1. Cr3GeC (Cmcm), (010) surface, ending in Ge over 2 Cr: DFT (r2SCAN) work function 4.70 eV